First-principles data

## amorphous silicon oxycarbide with 9% C and no H (modelled as Si42C10O64), one CH4 molecule, at one cell's bottleneck, in a ring of 10 Si, 1 C and 9 O atoms, centred 2.34 Å from the nearest atom of the undisturbed glass, closest contact H to O 2.04 Å
PBE0-D3(BJ) on r²SCAN+rVV10 geometries results
remark: not checked against measurements; the glass is a bond-switching model
permeation barrier (highest point on the lowest-barrier path through the glass, relative to the free gas): 1.08 eV
migration barrier from the lowest-energy site to the highest saddle point on the most favorable path through the glass: 1.46 eV

## FSG (SiOF) with 7 at.% F (modeled as Si₃₆F₈O₆₈), one Ar atom, single-cell bottleneck in a ring containing 11 silicon and 11 oxygen atoms, center-to-nearest-atom distance 2.1 Å in the pristine glass, closest approach 2.78 Å between Ar and O
r²SCAN on r²SCAN+rVV10 geometries results
remark: not checked against measurements; the glass is a bond-switching model
permeation barrier (highest point on the lowest-barrier path through the glass, relative to the free gas): 0.88 eV
migration barrier from the lowest-energy site to the highest saddle point on the most favorable path through the glass: 0.93 eV

## a-SiBCN (8 at.% H, Si₂₈B₂₄N₅₄C₈H₁₀ supercell), one Kr atom
r²SCAN on r²SCAN+rVV10 geometries results
remark: not checked against measurements; the glass is a bond-switching model
activation energy for permeation, from the gas phase to the top of the easiest path through the glass (median of 5 cells): 2.51 eV

## amorphous SiN:H network in which H makes up 20% of the atoms (Si₄₄N₆₂H₂₆ cell), one N2 molecule, one supercell's bottleneck, ring window of 7 Si + 7 N atoms, centered 1.82 Å from the nearest atom of the guest-free host, minimum contact distance d(N–H) = 2.21 Å
r²SCAN on r²SCAN+rVV10 geometries results
remark: not checked against measurements; the glass is a bond-switching model; for the intact gas, which may also react with the glass
permeation barrier (highest point on the lowest-barrier path through the glass, relative to the free gas): 3.22 eV
migration barrier from the lowest-energy site to the highest saddle point on the most favorable path through the glass: 2.49 eV

## amorphous porous organosilicate (SiCOH) with a 2:3 molar ratio of methyl groups to silicon (Si₂₇C₁₈O₄₅H₅₄ structural model), one N2 molecule, one amorphous cell, at the diffusion path's bottleneck, nearest atom 2.87 Å from its center in the gas-free matrix, minimum penetrant–matrix distance N–H 2.90 Å
rev-vdW-DF2 on r²SCAN+rVV10 geometries results
remark: not checked against measurements; the glass is a bond-switching model; a lower path may be missing; the top is approximate, as no saddle converged
permeation barrier (highest point on the lowest-barrier path through the glass, relative to the free gas): -0.13 eV
migration barrier from the lowest-energy site to the highest saddle point on the most favorable path through the glass: 0.05 eV

## phosphosilicate glass with one P to eight Si (modelled as Si32P4O74), one NH3 molecule, at one cell's bottleneck, in a ring of 8 Si and 8 O atoms, centred 1.89 Å from the nearest atom of the undisturbed glass, closest contact H to O 1.95 Å
rev-vdW-DF2 on r²SCAN+rVV10 geometries results
remark: not checked against measurements; the glass is a bond-switching model; a lower path may be missing
permeation barrier (highest point on the lowest-barrier path through the glass, relative to the free gas): 0.61 eV
migration barrier from the lowest-energy site to the highest saddle point on the most favorable path through the glass: 1.33 eV

## low-density non-crystalline SiO₂, one He atom
rev-vdW-DF2 on r²SCAN+rVV10 geometries results
remark: not checked against measurements; the glass is a bond-switching model; in some cells what the saddle joins is unconfirmed, or the top is approximate, as no saddle converged
activation energy for permeation, from the gas phase to the top of the easiest path through the glass (median of 5 cells): -0.02 eV
migration barrier from the lowest-energy site to the highest saddle point on the most favorable path through the glass, median across 5 simulation cells: 0.03 eV

## amorphous SiC:H with a hydrogen content of 42 at.% (simulation cell Si₄₀C₄₄H₆₀), one CH4 molecule, one cell, at the bottleneck, ring composition Si10C10, d(center–nearest atom, pristine glass) = 1.29 Å, contact d_min = 1.69 Å (H···H)
r²SCAN+rVV10 results
remark: not checked against measurements; the glass is a bond-switching model
permeation barrier (highest point on the lowest-barrier path through the glass, relative to the free gas): 2.67 eV
migration barrier from the lowest-energy site to the highest saddle point on the most favorable path through the glass: 2.55 eV
zero-point energy correction to the permeation barrier: 0.16 eV

## glassy Si₄O₅N₂, one NH3 molecule, diffusion bottleneck of a single cell, in an Si8N4O4 ring, centered 1.95 Å from the closest atom of the guest-free glass, closest contact d(H–O) = 2.32 Å
r²SCAN on r²SCAN+rVV10 geometries results
remark: not checked against measurements; a learned potential made the glass
permeation barrier (highest point on the lowest-barrier path through the glass, relative to the free gas): 0.87 eV
migration barrier from the lowest-energy site to the highest saddle point on the most favorable path through the glass: 2.61 eV

## a-SiOCN (11 at.% H, Si₄₀O₄₀N₁₈C₁₀H₁₄ supercell), one Ne atom, at the limiting constriction of one cell, ringed by 9 Si, 6 N and 3 O atoms, centre 1.61 Å from the nearest atom of the unperturbed matrix, nearest contact Ne–H at 1.99 Å
rev-vdW-DF2 on r²SCAN+rVV10 geometries results
remark: not checked against measurements; the glass is a bond-switching model
permeation barrier (highest point on the lowest-barrier path through the glass, relative to the free gas): 0.43 eV
migration barrier from the lowest-energy site to the highest saddle point on the most favorable path through the glass: 0.54 eV

## glassy Ga₂O₃, one He atom, single-cell bottleneck in a ring containing 4 gallium and 4 oxygen atoms, center-to-nearest-atom distance 1.83 Å in the pristine glass, closest approach 2.00 Å between He and O
r²SCAN+rVV10 results
remark: not checked against measurements; a learned potential made the glass
permeation barrier (highest point on the lowest-barrier path through the glass, relative to the free gas): 1.36 eV
migration barrier from the lowest-energy site to the highest saddle point on the most favorable path through the glass: 1.14 eV
zero-point energy correction to the permeation barrier: 0.09 eV

## glassy Nb₂O₅, one Ar atom, single-cell bottleneck in a ring containing 6 niobium and 6 oxygen atoms, center-to-nearest-atom distance 2.04 Å in the pristine glass, closest approach 2.71 Å between Ar and O
rev-vdW-DF2 on r²SCAN+rVV10 geometries results
remark: not checked against measurements; a learned potential made the glass; bonds of the glass change
permeation barrier (highest point on the lowest-barrier path through the glass, relative to the free gas): 0.99 eV
migration barrier from the lowest-energy site to the highest saddle point on the most favorable path through the glass: 1.22 eV

## BPSG oxide with atomic ratios B/Si = 3/14 and P/Si = 2/14 (simulation cell Si₂₈B₆P₄O₇₅), one triplet O2 molecule, at one cell's bottleneck, in a ring of 9 Si, 2 B and 11 O atoms, centred 2.05 Å from the nearest atom of the undisturbed glass, closest contact O to B 2.48 Å
r²SCAN on r²SCAN+rVV10 geometries results
remark: not checked against measurements; the glass is a bond-switching model; the search can miss sites where the gas takes an electron or reacts
permeation barrier (highest point on the lowest-barrier path through the glass, relative to the free gas): 0.95 eV
migration barrier from the lowest-energy site to the highest saddle point on the most favorable path through the glass: 1.02 eV

## OSG (SiCOH) with one methyl group per Si atom (modeled as Si₂₂C₂₂O₃₃H₆₆), one NH3 molecule
rev-vdW-DF2 on r²SCAN+rVV10 geometries results
remark: not checked against measurements; the glass is a bond-switching model; in some cells what the saddle joins is unconfirmed, or the barrier is only a lower bound for its path, or a lower path may be missing, or one of the path's saddles is unconfirmed, so the barrier may be too low, or the top is approximate, as no saddle converged, or the gas only turns or shifts at the saddle
activation energy for permeation, from the gas phase to the top of the easiest path through the glass (median of 5 cells): 0.06 eV
migration barrier from the lowest-energy site to the highest saddle point on the most favorable path through the glass, median across 5 simulation cells: 0.43 eV

## organosilicate glass (SiCOH) with CH2 as a quarter of its bridges (modelled as Si32C16O48H32), one He atom, at one cell's bottleneck, in a ring of 8 Si, 2 C and 6 O atoms, centred 2.17 Å from the nearest atom of the undisturbed glass, closest contact He to H 2.20 Å
r²SCAN on r²SCAN+rVV10 geometries results
remark: not checked against measurements; the glass is a bond-switching model
permeation barrier (highest point on the lowest-barrier path through the glass, relative to the free gas): 0.24 eV
migration barrier from the lowest-energy site to the highest saddle point on the most favorable path through the glass: 0.25 eV

## a-C:H network whose H atomic fraction is 36% (represented by C₉₆H₅₄), one HF molecule, one cell's bottleneck, ring atoms: 26 C, center to nearest atom of undisturbed glass: 1.44 Å, shortest contact: H–C 1.64 Å
rev-vdW-DF2 on r²SCAN+rVV10 geometries results
remark: not checked against measurements; the glass is a bond-switching model
permeation barrier (highest point on the lowest-barrier path through the glass, relative to the free gas): 0.97 eV
migration barrier from the lowest-energy site to the highest saddle point on the most favorable path through the glass: 1.35 eV

## glassy Si₂N₂O, one He atom, diffusion bottleneck of a single cell, in an Si6N4O2 ring, centered 1.88 Å from the closest atom of the guest-free glass, closest contact d(He–O) = 2.02 Å
PBE0-D3(BJ) on r²SCAN+rVV10 geometries results
remark: not checked against measurements; a learned potential made the glass
permeation barrier (highest point on the lowest-barrier path through the glass, relative to the free gas): 1.14 eV
migration barrier from the lowest-energy site to the highest saddle point on the most favorable path through the glass: 1.16 eV

## organosilicate glass (SiCOH) with one methyl group to three Si (modelled as Si30C10O55H30), one CO molecule, at one cell's bottleneck, centred 1.78 Å from the nearest atom of the undisturbed glass, closest contact O to H 2.46 Å
PBE0-D3(BJ) on r²SCAN+rVV10 geometries results
remark: not checked against measurements; the glass is a bond-switching model; the gas only turns or shifts at the saddle; the top is approximate, as no saddle converged
permeation barrier (highest point on the lowest-barrier path through the glass, relative to the free gas): 0.00 eV
migration barrier from the lowest-energy site to the highest saddle point on the most favorable path through the glass: 0.24 eV

## glassy HfSiO₄, one N2 molecule, diffusion bottleneck of a single cell, in an Hf4Si2O6 ring, centered 1.96 Å from the closest atom of the guest-free glass, closest contact d(N–O) = 2.51 Å
r²SCAN+rVV10 results
remark: not checked against measurements; a learned potential made the glass
permeation barrier (highest point on the lowest-barrier path through the glass, relative to the free gas): 1.22 eV
migration barrier from the lowest-energy site to the highest saddle point on the most favorable path through the glass: 1.70 eV
zero-point energy correction to the permeation barrier: 0.06 eV

## a-SiCN:H (21 at.% H, Si₄₆N₃₂C₂₆H₂₈), one triplet O2 molecule
r²SCAN on r²SCAN+rVV10 geometries results
remark: not checked against measurements; the glass is a bond-switching model; the search can miss sites where the gas takes an electron or reacts; for the intact gas, which may also react with the glass; may be too low, as a cell with no path isn't counted; in some cells another electronic state may be lower
activation energy for permeation, from the gas phase to the top of the easiest path through the glass (median of 3 cells): 1.41 eV
migration barrier from the lowest-energy site to the highest saddle point on the most favorable path through the glass, median across 3 simulation cells: 1.50 eV

## glassy Al₃O₃N, one H2 molecule, diffusion bottleneck of a single cell, in an Al5N1O4 ring, centered 1.59 Å from the closest atom of the guest-free glass, closest contact d(H–O) = 1.40 Å
r²SCAN+rVV10 results
remark: not checked against measurements; a learned potential made the glass; for the intact gas, which may also react with the glass
permeation barrier (highest point on the lowest-barrier path through the glass, relative to the free gas): 1.93 eV
migration barrier from the lowest-energy site to the highest saddle point on the most favorable path through the glass: 1.90 eV
zero-point energy correction to the permeation barrier: 0.20 eV

## glassy GeS₂, one Ar atom, one amorphous cell, at the diffusion path's bottleneck, nearest atom 2.53 Å from its center in the gas-free matrix, minimum penetrant–matrix distance Ar–S 3.02 Å
r²SCAN+rVV10 results
remark: not checked against measurements; a learned potential made the glass; the top is approximate, as no saddle converged
permeation barrier (highest point on the lowest-barrier path through the glass, relative to the free gas): 0.54 eV
migration barrier from the lowest-energy site to the highest saddle point on the most favorable path through the glass: 0.78 eV
zero-point energy correction to the permeation barrier: 0.02 eV

## glassy Si₃N₄, one Ar atom, passing through the bottleneck of one cell (ring of 6 Si and 6 N), centred 1.3 Å from the nearest atom of the undeformed glass, tightest contact Ar to Si at 2.24 Å
PBE0-D3(BJ) on r²SCAN+rVV10 geometries results
remark: not checked against measurements; a learned potential made the glass; bonds of the glass change; a lower path may be missing
permeation barrier (highest point on the lowest-barrier path through the glass, relative to the free gas): 8.09 eV
migration barrier from the lowest-energy site to the highest saddle point on the most favorable path through the glass: 5.87 eV

## a-SiCN:H (39 at.% H, Si₃₆N₂₂C₂₈H₅₄), one CO molecule, at one cell's bottleneck, in a ring of 12 Si, 5 C and 7 N atoms, centred 1.38 Å from the nearest atom of the undisturbed glass, closest contact C to H 2.02 Å
rev-vdW-DF2 on r²SCAN+rVV10 geometries results
remark: not checked against measurements; the glass is a bond-switching model; for the intact gas, which may also react with the glass
permeation barrier (highest point on the lowest-barrier path through the glass, relative to the free gas): 1.40 eV
migration barrier from the lowest-energy site to the highest saddle point on the most favorable path through the glass: 1.78 eV

## amorphous Ta2O5, one H2O molecule, at one cell's bottleneck, centred 1.58 Å from the nearest atom of the undisturbed glass, closest contact H to O 1.45 Å
r²SCAN+rVV10 results
remark: not checked against measurements; a learned potential made the glass; bonds of the glass change; for the intact gas, which may also react with the glass; the gas reacts beyond the saddle; one of the path's saddles is unconfirmed, so the barrier may be too low; a lower path may be missing
permeation barrier (highest point on the lowest-barrier path through the glass, relative to the free gas): 1.50 eV
migration barrier from the lowest-energy site to the highest saddle point on the most favorable path through the glass: 2.34 eV
zero-point energy correction to the permeation barrier: 0.13 eV